Calculated properties

Calculations on a neutral Ti vacancy (site 2 of 2) in Ti6C5O (C2/m) (36-atom cell, from the pure elements) with optPBE-vdW (remark: doubtful: it includes the strain energy of another functional's geometry) yield a defect formation energy of 6.33 eV.
Calculations on an ultrathin sheet of In1 Se3 Y1 (R3m) (2-layer) with r²SCAN+D3(BJ) (remark: doubtful) yield a work function of 3.86 eV.
Calculations on Se4 Ta7 Y1 (Imm2) (long dopant–dopant distance) with rev-vdW-DF2 yield a density of states within about 0.4 eV of the Fermi level of 0.504 states/eV per atom.
With AM05, we obtain for the (100) surface of CaPtAl (P4/nmm) (8.4 Å film) a density of states within about 0.2 eV of the Fermi level of 0.458 states/eV per atom.